Simulation summary

formula & space group & method & result \\
\hline
RbTaN2 & I-42d & r2SCAN meta-GGA & SOC-corrected cohesive energy 5.56 eV/atom \\
Au2AlSn & P21/m & r2SCAN meta-GGA & principal component of the electric field gradient at the aluminum site -1.47 ×10²¹ V/m²; EFG asymmetry (Al) 0.89; absolute value of the nuclear quadrupole coupling constant of aluminum 5.21 MHz; maximum aluminum nuclear quadrupole resonance (NQR) frequency 1.40 MHz; principal component of the electric field gradient at the tin site 2.97 ×10²¹ V/m²; EFG asymmetry (Sn) 0.79 \\
C18H13BrN2O & P-1 & r2SCAN+rVV10 & splitting of the top two valence bands 0.05 eV \\
CoCuGa2 & P4/mmm & r2SCAN meta-GGA & real part of the relative permittivity at 633 nm 1.6; Im(ε) at 633 nm 17 \\